Computed values

* AgScP2Se6 [P-31c], start: r²SCAN: G₀W₀@r2SCAN lowest direct Eg^QP (G0W0 from r2SCAN) 2.73 eV, G₀W₀/r²SCAN gap difference Eg(direct) − Eg(fundamental) 0.08 eV
* cesium tetrachloropalladate(II) (Cs2PdCl4) [P4/mmm]: HSEsol calculated energy gap 3.5 eV
* YFeO3 [P63/mmc]: HSE HSE06 band gap 3.10 eV; vs experiment: YFeO3 (Pnma): band gap 2.6 eV (n-type)
* TiBeSi [P6_3/mmc]: r²SCAN formation energy from the elements -0.6 eV atom⁻¹
* Ni2PtO4 [Cmmm]: r2SCAN+U largest altermagnetic splitting between spin-up and spin-down bands 0.78 eV, mean altermagnetic band splitting 0.080 eV, energy gain of the most stable altermagnetic configuration over the lowest non-altermagnetic one 1.1 meV per magnetic atom
* CsReF6 [P-1]: a test of r2SCAN+rVV10's magnetic order (no splitting calculated) mean altermagnetic spin-splitting energy calculated with the HSE06 hybrid functional 0.000 eV
* Li3NiCu5Ge3 [P4/nmm]: r²SCAN atomic volume 12 Å^3/atom
* Y2Ir5B4 [P4/mmm]: r²SCAN atomic volume 14 Å^3/atom
* SrNi2(PO4)2·2H2O [C2/m]: r2SCAN+U+rVV10 site magnetic moment (max.) 1.72 Bohr magnetons, μ0M 0.00 T, E(lowest non-FM order) − E(FM) -1 meV per magnetic atom
* cupric oxide (CuO) [I4_1/acd]: r²SCAN magnetic moment 0.0 μ_B/atom
* ThHfPt2 [Pnma], no spin: r²SCAN density ρ 15.48 g/cm3, total density of states (TDOS) at EF 0.63 per eV per atom
* CdZnV2O6 [P-1]: r²SCAN site magnetic moment (max.) 0.71 Bohr magnetons, μ0M 0.18 T, E(lowest non-FM order) − E(FM) 1 meV per magnetic atom
* Ba2ZnN2 [I4/mmm]: r²SCAN formation energy from the elements -0.6 eV atom⁻¹
* RbTiO2F [Pmm2]: r²SCAN calculated energy gap 3.8 eV
* Ti4H3 [I-43d]: GGA-PBEsol density ρ 4.34 g/cm3, total density of states (TDOS) at EF 1.27 per eV per atom
* KPbP [R3m]: r2SCAN+rVV10 magnetic moment 0.0 μ_B/atom